r2SCAN predicts that an In atom (bonded to 5 O at 2.08 to 2.17 Å) in InGaZnO<sub>4</sub> in a low-density amorphous state at 5.24 g/cm³ (defect-free, quenched sample 1) (remark: such values missed their lab check, which had only other elements; a learned potential made the glass) has a quadrupole coupling C_Q of ¹¹⁵In of -209 MHz and a field-gradient asymmetry η of 0.78.